First-principles data

* MgSiO₃ (C2/m), biaxially strained by -1% in the (001) plane: rigid-ion Morse (force field) strain-induced change in total energy 2.175 meV per atom, average in-plane stress (tensile positive) -3.757 GPa